Calculated properties

HSE06 gives Ni4LiCu (P2/m) (remark: doubtful) a ΔH_mix relative to Ni2Cu (P-3m1) and Ni2Li (P-3m1) of -85.98 meV atom⁻¹.